DFT results

Ni6Ge2Si (P-62m), (10-10) surface, 16.7 Å film by optPBE-vdW -> work function 5.01 eV
Ni$_{3}$Co$_{3}$W$_{2}$ (R32) by EAM (force field) -> volume 12.6 Å³/atom
Ga$_{2}$CoIr$_{2}$CrTi$_{2}$ (P$\bar{4}$m2), substitutional copper impurity at the chromium site (CuCr), 1 out of 4 by DFT (PBEsol) (remark: doubtful) -> density of states within about 0.4 eV of the Fermi level 0.529 states/eV per atom, spin polarisation near the Fermi level 5.48 %, net spin moment of the cell 6.409 μB, largest spin moment on one atom 2.820 μB
Zn$_{2}$SrAs$_{2}$ (I4/mmm), (101) face, slab thickness = 11.5 Å by r2SCAN meta-GGA -> calculated band gap 1.04 eV
Mn$_{2}$Ge, film with its surfaces parallel to the (10$\bar{1}$0) planes, around 14 angstroms thick, outermost manganese swapped out for iron by BEEF-vdW -> work function 4.86 eV
CuAg$_{9}$ (Pmmm), (110) face, slab thickness = 9.3 Å by DFT (PBEsol) -> surface energy 1.07 J/m2
SnGa$_{2}$Mg$_{3}$O$_{8}$ (Cm), neutral vacant gallium site (VGa) (site 2 of 2), periodic cell with 28 atoms by r2SCAN+D3(BJ)-ATM -> calculated widest gap near the Fermi level 2.139 eV, calculated gap between filled and empty levels 0.253 eV
1T-NiLi$_{2}$O$_{2}$, (0001) face, slab thickness = 14.8 Å by DFT (PBEsol) -> surface energy 0.43 J/m2